Relaxed structures from a DFT study of C2 adsorbed on Ru(10-15) precovered with 8.9 O per nm²

They can include metastable forms and reference structures, such as a clean host or a free molecule. Learned potentials proposed many of the starting structures, and made any amorphous part.

A slab (C2O12Ru80), relaxed in rev-vdW-DF2 with the first 40 atoms held:
94
Lattice="12.5651 0 0 -1.1695 10.7792 0 0 0 22.5" pbc="T T F"
Ru 6.883 0.747 6
Ru 6.591 3.442 6
Ru 6.299 6.136 6
Ru 6.006 8.831 6
Ru 0.308 0.034 6.134
Ru 0.016 2.728 6.134
Ru -0.276 5.423 6.134
Ru -0.569 8.118 6.134
Ru 4.544 1.856 6.804
Ru 4.252 4.551 6.804
Ru 3.96 7.246 6.804
Ru 3.667 9.941 6.804
Ru 10.535 1.143 6.937
Ru 10.242 3.838 6.937
Ru 9.95 6.533 6.937
Ru 9.657 9.227 6.937
Ru 2.498 0.271 7.607
Ru 2.205 2.966 7.607
Ru 1.913 5.661 7.607
Ru 1.621 8.355 7.607
Ru 8.196 2.252 7.741
Ru 7.903 4.947 7.741
Ru 7.611 7.642 7.741
Ru 7.318 10.337 7.741
Ru 0.159 1.381 8.411
Ru -0.134 4.075 8.411
Ru -0.426 6.77 8.411
Ru -0.718 9.465 8.411
Ru 6.149 0.667 8.544
Ru 5.857 3.362 8.544
Ru 5.564 6.057 8.544
Ru 5.272 8.752 8.544
Ru 10.385 2.49 9.214
Ru 10.092 5.185 9.214
Ru 9.8 7.88 9.214
Ru 9.508 10.574 9.214
Ru 3.81 1.777 9.348
Ru 3.518 4.471 9.348
Ru 3.225 7.166 9.348
Ru 2.933 9.861 9.348
Ru 8.378 0.905 10.019
Ru 8.066 3.6 10.014
Ru 7.743 6.304 10.003
Ru 7.453 8.991 9.996
Ru 1.762 0.178 10.149
Ru 1.454 2.881 10.099
Ru 1.156 5.577 10.122
Ru 0.866 8.28 10.137
Ru 5.973 2.017 10.799
Ru 5.661 4.704 10.805
Ru 5.368 7.407 10.835
Ru 5.087 10.088 10.813
Ru 11.956 1.28 10.924
Ru 11.38 6.699 10.918
Ru 11.14 9.362 10.924
Ru 11.669 4.009 10.953
Ru 3.953 0.423 11.611
Ru 3.103 8.527 11.643
Ru 3.711 3.106 11.656
Ru 9.353 5.095 11.705
Ru 3.412 5.816 11.664
Ru 8.816 10.53 11.742
Ru 9.612 2.405 11.836
Ru 9.068 7.808 11.776
Ru 1.567 1.543 12.328
Ru 1.276 4.199 12.385
Ru 0.954 6.83 12.433
Ru 7.591 0.907 12.484
Ru 7.321 3.446 12.489
Ru 6.956 6.179 12.506
Ru 6.656 8.934 12.502
Ru 0.707 9.721 12.457
Ru 12.198 0.088 13.203
Ru 11.306 7.948 13.221
O 8.484 9.193 13.185
Ru 11.847 2.599 13.285
O 2.528 2.92 13.32
Ru 11.504 5.283 13.28
O 2.267 5.657 13.33
C 8.703 6.321 13.328
O 1.946 8.389 13.267
Ru 5.342 1.905 13.363
Ru 5.134 4.601 13.395
Ru 4.838 7.343 13.396
Ru 4.523 10.075 13.382
O 8.594 2.296 13.599
C 9.993 6.546 13.685
O -0.421 9.411 14.149
O 11.512 4.007 14.607
O 5.345 0.575 14.742
O 11.816 1.195 14.652
O 5.088 3.247 14.718
O 4.877 5.968 14.712
O 4.627 8.695 14.713

A slab (C2O12Ru80), relaxed in rev-vdW-DF2 with the first 40 atoms held:
94
Lattice="12.5651 0 0 -1.1695 10.7792 0 0 0 22.5" pbc="T T F"
Ru 6.883 0.747 6
Ru 6.591 3.442 6
Ru 6.299 6.136 6
Ru 6.006 8.831 6
Ru 0.308 0.034 6.134
Ru 0.016 2.728 6.134
Ru -0.276 5.423 6.134
Ru -0.569 8.118 6.134
Ru 4.544 1.856 6.804
Ru 4.252 4.551 6.804
Ru 3.96 7.246 6.804
Ru 3.667 9.941 6.804
Ru 10.535 1.143 6.937
Ru 10.242 3.838 6.937
Ru 9.95 6.533 6.937
Ru 9.657 9.227 6.937
Ru 2.498 0.271 7.607
Ru 2.205 2.966 7.607
Ru 1.913 5.661 7.607
Ru 1.621 8.355 7.607
Ru 8.196 2.252 7.741
Ru 7.903 4.947 7.741
Ru 7.611 7.642 7.741
Ru 7.318 10.337 7.741
Ru 0.159 1.381 8.411
Ru -0.134 4.075 8.411
Ru -0.426 6.77 8.411
Ru -0.718 9.465 8.411
Ru 6.149 0.667 8.544
Ru 5.857 3.362 8.544
Ru 5.564 6.057 8.544
Ru 5.272 8.752 8.544
Ru 10.385 2.49 9.214
Ru 10.092 5.185 9.214
Ru 9.8 7.88 9.214
Ru 9.508 10.574 9.214
Ru 3.81 1.777 9.348
Ru 3.518 4.471 9.348
Ru 3.225 7.166 9.348
Ru 2.933 9.861 9.348
Ru 8.348 0.907 9.982
Ru 8.061 3.597 9.991
Ru 7.76 6.29 9.977
Ru 7.483 8.989 10.011
Ru 1.752 0.212 10.082
Ru 1.2 5.601 10.149
Ru 0.865 8.267 10.109
Ru 1.486 2.878 10.155
Ru 5.987 2.005 10.802
Ru 5.651 4.703 10.82
Ru 5.378 7.407 10.827
Ru 5.094 10.102 10.813
Ru 11.967 1.305 10.907
Ru 11.68 3.993 10.917
Ru 11.379 6.679 10.901
Ru 11.111 9.385 10.955
Ru 3.987 0.461 11.626
Ru 3.635 3.162 11.598
Ru 3.354 5.789 11.595
Ru 3.085 8.495 11.573
Ru 9.711 2.418 11.821
Ru 9.423 5.103 11.82
Ru 9.107 7.8 11.813
Ru 8.795 10.481 11.813
Ru 1.597 1.529 12.439
Ru 1.366 4.247 12.366
Ru 6.987 6.191 12.443
Ru 0.723 9.656 12.387
Ru 7.25 3.533 12.481
Ru 0.976 6.926 12.455
Ru 6.623 8.872 12.545
Ru 7.52 0.846 12.573
O 9.391 1.018 13.22
Ru 11.954 2.657 13.175
O 9.053 3.711 13.238
Ru 11.643 5.338 13.184
O 8.785 6.398 13.232
Ru 11.316 8.116 13.237
O 8.413 9.069 13.223
Ru 11.037 10.665 13.248
O 2.932 0.367 13.313
Ru 5.391 1.977 13.337
C 1.958 8.419 13.334
Ru 5.068 4.602 13.377
Ru 4.743 7.332 13.412
Ru 4.571 9.983 13.391
C 3.228 8.591 13.812
O 0.379 4.125 14.101
O 0.544 1.403 14.174
O -0.078 6.798 14.198
O 6.529 0.635 14.424
O 10.898 9.357 14.625
O 5.158 3.233 14.727
O 4.875 6.019 14.706

A slab (C2O12Ru80), relaxed in rev-vdW-DF2 with the first 40 atoms held:
94
Lattice="12.5651 0 0 -1.1695 10.7792 0 0 0 22.5" pbc="T T F"
Ru 6.883 0.747 6
Ru 6.591 3.442 6
Ru 6.299 6.136 6
Ru 6.006 8.831 6
Ru 0.308 0.034 6.134
Ru 0.016 2.728 6.134
Ru -0.276 5.423 6.134
Ru -0.569 8.118 6.134
Ru 4.544 1.856 6.804
Ru 4.252 4.551 6.804
Ru 3.96 7.246 6.804
Ru 3.667 9.941 6.804
Ru 10.535 1.143 6.937
Ru 10.242 3.838 6.937
Ru 9.95 6.533 6.937
Ru 9.657 9.227 6.937
Ru 2.498 0.271 7.607
Ru 2.205 2.966 7.607
Ru 1.913 5.661 7.607
Ru 1.621 8.355 7.607
Ru 8.196 2.252 7.741
Ru 7.903 4.947 7.741
Ru 7.611 7.642 7.741
Ru 7.318 10.337 7.741
Ru 0.159 1.381 8.411
Ru -0.134 4.075 8.411
Ru -0.426 6.77 8.411
Ru -0.718 9.465 8.411
Ru 6.149 0.667 8.544
Ru 5.857 3.362 8.544
Ru 5.564 6.057 8.544
Ru 5.272 8.752 8.544
Ru 10.385 2.49 9.214
Ru 10.092 5.185 9.214
Ru 9.8 7.88 9.214
Ru 9.508 10.574 9.214
Ru 3.81 1.777 9.348
Ru 3.518 4.471 9.348
Ru 3.225 7.166 9.348
Ru 2.933 9.861 9.348
Ru 8.378 0.906 10.018
Ru 8.066 3.6 10.014
Ru 7.743 6.304 10.003
Ru 7.453 8.991 9.997
Ru 1.761 0.178 10.149
Ru 1.454 2.881 10.099
Ru 1.156 5.577 10.122
Ru 0.866 8.28 10.137
Ru 5.973 2.017 10.799
Ru 5.661 4.704 10.805
Ru 5.368 7.407 10.835
Ru 5.087 10.088 10.813
Ru 11.957 1.28 10.923
Ru 11.38 6.699 10.918
Ru 11.14 9.362 10.925
Ru 11.669 4.009 10.952
Ru 3.953 0.423 11.61
Ru 3.103 8.527 11.643
Ru 3.711 3.107 11.656
Ru 9.353 5.095 11.705
Ru 3.412 5.816 11.664
Ru 8.816 10.531 11.741
Ru 9.611 2.405 11.835
Ru 9.069 7.807 11.776
Ru 1.566 1.542 12.329
Ru 1.275 4.199 12.385
Ru 0.954 6.83 12.433
Ru 7.591 0.907 12.484
Ru 7.321 3.446 12.489
Ru 6.956 6.18 12.506
Ru 6.656 8.935 12.502
Ru 0.707 9.721 12.458
Ru 12.198 0.088 13.204
Ru 11.307 7.949 13.221
O 8.485 9.192 13.184
Ru 11.847 2.6 13.285
O 2.528 2.921 13.318
Ru 11.504 5.283 13.279
O 2.267 5.657 13.33
C 8.702 6.32 13.329
O 1.946 8.389 13.267
Ru 5.342 1.906 13.363
Ru 5.134 4.601 13.395
Ru 4.838 7.343 13.396
Ru 4.523 10.075 13.382
O 8.593 2.297 13.599
C 9.993 6.547 13.684
O -0.421 9.411 14.15
O 11.511 4.008 14.607
O 5.344 0.575 14.742
O 11.816 1.196 14.653
O 5.087 3.247 14.718
O 4.878 5.968 14.712
O 4.635 8.696 14.713

A slab (O12Ru80), relaxed in rev-vdW-DF2 with the first 40 atoms held:
92
Lattice="12.5651 0 0 -1.1695 10.7792 0 0 0 22.5" pbc="T T F"
Ru 6.883 0.747 6
Ru 6.591 3.442 6
Ru 6.299 6.136 6
Ru 6.006 8.831 6
Ru 0.308 0.034 6.134
Ru 0.016 2.728 6.134
Ru -0.276 5.423 6.134
Ru -0.569 8.118 6.134
Ru 4.544 1.856 6.804
Ru 4.252 4.551 6.804
Ru 3.96 7.246 6.804
Ru 3.667 9.941 6.804
Ru 10.535 1.143 6.937
Ru 10.242 3.838 6.937
Ru 9.95 6.533 6.937
Ru 9.657 9.227 6.937
Ru 2.498 0.271 7.607
Ru 2.205 2.966 7.607
Ru 1.913 5.661 7.607
Ru 1.621 8.355 7.607
Ru 8.196 2.252 7.741
Ru 7.903 4.947 7.741
Ru 7.611 7.642 7.741
Ru 7.318 10.337 7.741
Ru 0.159 1.381 8.411
Ru -0.134 4.075 8.411
Ru -0.426 6.77 8.411
Ru -0.718 9.465 8.411
Ru 6.149 0.667 8.544
Ru 5.857 3.362 8.544
Ru 5.564 6.057 8.544
Ru 5.272 8.752 8.544
Ru 10.385 2.49 9.214
Ru 10.092 5.185 9.214
Ru 9.8 7.88 9.214
Ru 9.508 10.574 9.214
Ru 3.81 1.777 9.348
Ru 3.518 4.471 9.348
Ru 3.225 7.166 9.348
Ru 2.933 9.861 9.348
Ru 8.376 0.9 10.019
Ru 8.065 3.595 10.007
Ru 7.768 6.307 10.016
Ru 7.445 8.993 9.975
Ru 1.452 2.889 10.105
Ru 1.16 5.569 10.115
Ru 0.876 8.285 10.129
Ru 1.762 0.171 10.151
Ru 5.98 2.02 10.795
Ru 5.677 4.715 10.807
Ru 5.387 7.402 10.839
Ru 5.091 10.083 10.814
Ru 11.957 1.288 10.934
Ru 11.667 4.004 10.928
Ru 11.371 6.7 10.906
Ru 11.133 9.379 10.906
Ru 3.955 0.424 11.619
Ru 3.713 3.113 11.651
Ru 9.354 5.134 11.688
Ru 3.416 5.812 11.675
Ru 9.088 7.747 11.745
Ru 3.111 8.531 11.651
Ru 8.818 10.504 11.749
Ru 9.612 2.396 11.823
Ru 1.568 1.528 12.337
Ru 1.223 4.219 12.409
Ru 0.945 6.837 12.417
Ru 7.594 0.907 12.486
Ru 7.359 3.483 12.494
Ru 7.009 6.16 12.457
Ru 6.692 8.914 12.494
Ru 0.654 9.712 12.47
Ru 12.172 0.098 13.209
Ru 11.495 5.321 13.196
Ru 11.267 7.92 13.151
O 8.551 9.078 13.171
Ru 11.808 2.586 13.268
O 2.506 2.937 13.295
O 2.255 5.673 13.334
O 1.917 8.406 13.252
Ru 5.345 1.906 13.356
Ru 5.162 4.591 13.382
Ru 4.871 7.348 13.383
Ru 4.538 10.069 13.381
O 8.593 2.298 13.592
O -0.514 9.364 14.145
O 11.269 4.105 14.513
O 5.307 0.565 14.727
O 11.79 1.233 14.656
O 5.088 3.244 14.711
O 5.024 5.98 14.696
O 4.649 8.693 14.709
